1. monoclinic HfO₂ (space group P2₁/c), N_O–La_Hf complex, charge -1, spin 1/2, on the O site with 4 Hf at a mean 2.20 Å, about C1 symmetry, nucleus: O with 4 Hf at 2.11 to 2.32 Å, 2.58 Å from the atom with the most spin: HSE06 (remark: this charge is never the stable one) local p-channel spin population (PAW-sphere projection) 0.027 electrons